crystal  expt.  theory  lattice constant a [Å]  density [g/cm³]  mean distance to the nearest neighbour [Å]  shortest distance from Pb to its first shell of neighbours [Å]  longest distance from Pb to its first shell of neighbours [Å]
galena (PbS)  a = 5.91 Å (rock-salt, 298 K), density 7.5973 g/cm³ (cubic)  PBEsol  5.902  7.730  2.951  2.951  2.951